Simulation summary

Calculations on the MoOF<sub>4</sub>···H<sub>2</sub>O<sub>2</sub> precursor complex on the gas-phase protolysis pathway to MoO(OOH)F<sub>3</sub> + HF (2S+1 = 1) with PW6B95-D3(BJ)//ωB97X-D3(BJ) (remark: not checked against measurements) yield an enthalpy at 298 K relative to the separated reactants of -55.4 kJ/mol. Calculations on the pre-reaction adduct in the vapor-phase ligand substitution MoBr<sub>4</sub> + SiH<sub>3</sub>N(CH<sub>3</sub>)<sub>2</sub> → Mo(N(CH<sub>3</sub>)<sub>2</sub>)Br<sub>3</sub> + SiH<sub>3</sub>Br (total spin 1) with PW6B95-D3(BJ)//ωB97X-D3(BJ) (remark: not checked against measurements) yield an enthalpy at 298 K relative to the separated reactants of -73.4 kJ/mol. Calculations on the reactant complex of the gas-phase protolysis MoCp2Cl2 + HCl → MoCpCl3 + CpH (2S+1 = 1) with PBE0-D3(BJ)//ωB97X-D3(BJ) (remark: not checked against measurements) yield an enthalpy at 298 K relative to the separated reactants of -45.3 kJ/mol. Calculations on the reactant complex of the gas-phase ligand exchange WH2Cp2 + Al(C2H5)3 → WH(C2H5)Cp2 + AlH(C2H5)2 (2S+1 = 1) with PW6B95-D3(BJ)//ωB97X-D3(BJ) (remark: not checked against measurements) yield an enthalpy at 298 K relative to the separated reactants of -90.3 kJ/mol.